Simulation summary

* FeSnSe$_3$ (iron tin selenide) (space group C222, #21): r²SCAN+rVV10 V/N 26.4 Å³/atom